| Compound | Space group | Method | Calculated Eg [eV] |
|---|---|---|---|
| Li2SiF6 (lithium silicofluoride) | P321 | GW (G₀W₀@r2SCAN) | 14.35 |
| Li3Mn2NpS6 | C2/m | HSE06 hybrid DFT | 0.00 |